Calculated properties

formula; symmetry; case; theory; remark; result; experiment
C4H10N2O2; Pnma; +0.8% biaxial strain in the (100) plane; r2SCAN+D4; -; "hole effective mass (harmonic mean over directions) 3.237 m_0; ΔE vs. the undeformed cell 0.155 meV/atom; average in-plane normal stress (+ tensile, − compressive) 0.361 GPa"; -
β-SnSe; -; -1.5% biaxial strain in the (001) plane; r2SCAN+rVV10; doubtful: the gap is so narrow that the bands may be inverted; hole effective mass (harmonic mean over directions) 0.094 m_0; unstrained SnSe (orthorhombic, distorted NaCl, Pnma): hole mass 0.15 m_e
Sn2GeS6; P-3m1; -; r2SCAN+rVV10; -; hole effective mass (harmonic mean over directions) 1.304 m_0; -
GaBP2; R3m; -; r2SCAN; -; "hole effective mass (harmonic mean over directions) 0.273 m_0; G_VRH 84.34 GPa; Hill Young's modulus E_H 202.8 GPa; single-crystal elastic constant C11 220.8 GPa; single-crystal elastic constant C12 51.52 GPa"; -
CdCoSe2; P-4m2; -; HSE06; not the ground state; "hole effective mass (harmonic mean over directions) 0.358 m_0; largest on-site spin moment 2.671 Bohr magnetons"; -
Cs2KAg3O6; C2/m; on the lattice of KRb2Ag3O6; r2SCAN; -; hole effective mass (harmonic mean over directions) 1.758 m_0; -
NaF5; I41/amd; -; PBEsol; -; hole effective mass (harmonic mean over directions) 0.756 m_0; -
C10H8BrAs3O2; P2_1/m; -; rVV10; -; hole effective mass (harmonic mean over directions) 1.316 m_0; -